Calculated properties

With HSE06, we obtain for the Σ51 (551)[1-10] symmetric tilt grain boundary in diamond-cubic Si (remark: from thin grains and few k-points, so it can be tenths of an eV off) a calculated band gap of 1.04 eV, a highest occupied level relative to the bulk valence band maximum of -0.01 eV and a lowest empty level relative to the bulk conduction band minimum of -0.11 eV.

Calculations on the (310) twin plane in monoclinic HfO2 with PBEsol (remark: from thin grains and few k-points, so it can be tenths of an eV off; the two grains' band edges are offset, which narrows the gap; a lower structure may exist) yield a calculated band gap of 3.42 eV.

Calculations on brittle cleavage along a (10-10) sheet of Be solutes occupying Al lattice sites in aluminum nitride [P63mc] (WZ phase, Be coverage of the plane 1.62 nm⁻² = 1 per 4 primitive surface cells, cell charge q = 0, interlayer distance at the cut 1.79 Å, both surfaces Al–N terminated) with r²SCAN (remark: on a k-mesh that may miss the band edges) yield a calculated band gap (at a rigid opening of 0.25 Å) of 1.16 eV, a calculated band gap (at a rigid opening of 0.45 Å) of 1.27 eV, a calculated band gap (at a rigid opening of 0.65 Å) of 1.33 eV, a calculated band gap (at a rigid opening of 0.9 Å) of 1.28 eV, a calculated band gap (at a rigid opening of 1.4 Å) of 1.11 eV and a calculated band gap (at a rigid opening of 2.2 Å) of 1.04 eV.

With HSE06 on r2SCAN geometries, we obtain for SiC [P63mc] (4H polytype, in tension along [2-1-13], other stresses relaxed) (remark: on a coarse k-mesh that may miss the band edges) a band gap (at r2SCAN's highest stress) of 1.90 eV.

With HSE06, we obtain for the Σ43 (335)[1-10] symmetric tilt grain boundary in rock-salt MgO (remark: from thin grains and few k-points, so it can be tenths of an eV off; the two grains' band edges are offset, which narrows the gap) a calculated band gap of 5.01 eV, a highest occupied level relative to the bulk valence band maximum of 0.16 eV and a lowest empty level relative to the bulk conduction band minimum of -0.99 eV.

Calculations on brittle cleavage parallel to the (110) crystallographic plane of zinc sulphide [F-43m] (cleavage across an interplanar gap of 1.91 Å, exposing Zn and S atoms on each side) with r²SCAN (remark: on a k-mesh that may miss the band edges) yield a calculated band gap (at a rigid opening of 1.05 Å) of 2.29 eV, a calculated band gap (at a rigid opening of 1.4 Å) of 2.17 eV, a calculated band gap (at a rigid opening of 1.9 Å) of 2.08 eV, a calculated band gap (at a rigid opening of 2.6 Å) of 2.04 eV and a calculated band gap (at a rigid opening of 3.6 Å) of 2.08 eV.

With r²SCAN, we obtain for boron nitride [F-43m] (fully relaxed (111)[-1-12] shear deformation) (remark: on a coarse k-mesh that may miss the band edges) a band gap (at r2SCAN's highest stress) of 2.49 eV.

Calculations on germanium telluride [R3m] (polar rhombohedral structure, in tension along [0001], other stresses relaxed) with r²SCAN (remark: on a coarse k-mesh that may miss the band edges) yield a band gap (at r2SCAN's highest stress) of 0.62 eV.

With r²SCAN, we obtain for cleavage through a sheet of interstitial H in the (110) plane of GaAs [F-43m] (8.8 H per nm² or 2 per primitive cell of the plane, neutral cell, cut between atomic planes 2.00 Å apart, with Ga and As outermost on both sides) (remark: the guests' form in the crystal is probably only metastable; on a k-mesh that may miss the band edges) a calculated band gap (at a rigid opening of 0.25 Å) of 0.82 eV, a calculated band gap (at a rigid opening of 0.45 Å) of 0.73 eV, a calculated band gap (at a rigid opening of 0.6 Å) of 0.68 eV, a calculated band gap (at a rigid opening of 0.65 Å) of 0.66 eV, a calculated band gap (at a rigid opening of 0.9 Å) of 0.59 eV and a calculated band gap (at a rigid opening of 1.4 Å) of 0.38 eV.

Calculations on germanium [Fd-3m] (under [100] uniaxial tensile stress) with r²SCAN (remark: on a k-mesh that may miss the band edges) yield a calculated band gap (at 27.5% tensile strain) of 0.00 eV and a calculated band gap (at 30% tensile strain) of 0.00 eV.

With r²SCAN, we obtain for brittle cleavage parallel to the (001) crystallographic plane of magnesium fluoride [P42/mnm] (rutile structure, cleaved between atomic layers 1.52 Å apart, both surfaces terminated by Mg and F) (remark: on a k-mesh that may miss the band edges) a calculated band gap (at a rigid opening of 1.05 Å) of 6.66 eV, a calculated band gap (at a rigid opening of 1.4 Å) of 6.18 eV, a calculated band gap (at a rigid opening of 1.9 Å) of 5.74 eV, a calculated band gap (at a rigid opening of 2.6 Å) of 5.46 eV and a calculated band gap (at a rigid opening of 3.6 Å) of 5.44 eV.

With r²SCAN, we obtain for brittle cleavage on a (111) plane containing an interstitial hydrogen layer in carbon [Fd-3m] (18.24 H atoms/nm² (1 per primitive in-plane cell), charge-neutral supercell, cleaved between atomic layers 1.54 Å apart) (remark: the electronic state may change as the cut opens; the guests by themselves already part the crystal; on a k-mesh that may miss the band edges) a calculated band gap (at a rigid opening of 0.25 Å) of 1.04 eV, a calculated band gap (at a rigid opening of 0.45 Å) of 1.07 eV, a calculated band gap (at a rigid opening of 0.65 Å) of 1.10 eV, a calculated band gap (at a rigid opening of 0.9 Å) of 1.13 eV, a calculated band gap (at a rigid opening of 1.4 Å) of 1.15 eV and a calculated band gap (at a rigid opening of 2.2 Å) of 1.29 eV.